Calculations on a free-standing 2D crystal of ordered Sb2S1.5Te1.5 in No. 10 (3 layers) with rMS-RPBEl (remark: doubtful: the cells may differ in a second way, such as a distortion that only some of them made, so their differences needn't come from the stated change) yield an EA of 4.68 eV. With optPBE-vdW, we obtain for the (0 1 0) surface of In2Ga2STe5 in No. 8 (4.2 Å film) an EA of 4.49 eV. Calculations on the (1 0 0) surface of ordered Ga0.6Al0.4P in No. 44 (3.9 Å film) with HISS yield an EA of 3.50 eV. With HSEsol, we obtain for a (100) film of RbIn4I5 (about 11 Å thick ({310} on the underlying cubic axes), with Li for the outermost In) an EA of 2.50 eV. With r²SCAN+D3(BJ), we obtain for the (010) surface of CsAgS3 in C2/c (12.9 Å film) an EA of 3.25 eV. With r2SCAN meta-GGA, we obtain for the (1 0 0) surface of cadmium selenate in No. 31 (6.6 Å film) an EA of 5.20 eV. With r2SCAN meta-GGA, we obtain for the (1 0 0) surface of Ag2ZnSiO4 in No. 82 (4.9 Å film) an EA of 3.63 eV. With mBEEF, we obtain for the (001) surface of RbAuBr4 in P21/c (4.4 Å film) an EA of 5.08 eV. With r²SCAN+D3(BJ), we obtain for a sheet of gray As in R-3m (2 layers) an EA of 4.05 eV. Calculations on the (11-20) surface of potassium silver fluoride KAgF6 in No. 166 (7.7 Å film) with DFT-LDA yield an EA of 8.50 eV. With r²SCAN+rVV10, we obtain for a neutral Se vacancy (site 6 of 6) in a sheet of ScBiSb2Se6 (20-atom cell) (remark: doubtful) an EA of 4.38 eV. Calculations on a free-standing 2D crystal of ordered W0.5Mo0.5Te2 in No. 35 (2 layers) with HSE06 hybrid DFT yield an EA of 3.63 eV. With r2SCAN meta-GGA, we obtain for the (1 1 1) surface of rubidium zirconium bromide Rb2ZrBr6 in No. 225 (18.4 Å film) an EA of 3.47 eV. With r2SCAN meta-GGA, we obtain for the (1 0 0) surface of yttrium scandium nitride YSc2N3 in No. 59 (6.5 Å film) an EA of 1.91 eV. Calculations on a sheet of Sn3Se3S with DFT (PBEsol) yield an EA of 4.69 eV. Calculations on a free-standing 2D crystal of calcium diiodide in No. 166 (2 layers) with r²SCAN+rVV10 yield an EA of 2.77 eV.